- LiIn5O8 in F-43m, (210) surface: r2SCAN+rVV10 surface energy 1.34 J/m²
- CrCd4In7Sn4As16 in I-4, (101) facet: r2SCAN+rVV10 surface energy 0.76 J/m²
- Ag2HfBr6 in R-3, (11-26) facet: r2SCAN+D4 surface energy 0.21 J/m²
- Sr6Ga7O16 in I-43d, (310) facet: r²SCAN surface energy 0.84 J/m²
- Sc3Ga2Ge3 in I4cm, (310) facet: r²SCAN surface energy 0.96 J/m²
- Y12Co6Si in Im-3, (110) facet: r²SCAN surface energy 1.18 J/m²
- ζ-Cu10Sn3 in P6_3/m, (11-20) facet: r²SCAN surface energy 1.12 J/m²
- FeCoSi2 in P2_1, (021) facet: r²SCAN surface energy 2.23 J/m²
- Pd5B in P2_1/c, (001) facet: RPBE surface energy 1.23 J/m²
- In2VTe4 in P-3m1, (0001) facet: r2SCAN+rVV10 surface energy 0.12 J/m²
- In3GaP4 in I-42m, (102) facet: r2SCAN+rVV10 surface energy 0.88 J/m²
- Hg2ZnS3 in Cc, (33-1) facet: r2SCAN+rVV10 surface energy 0.46 J/m²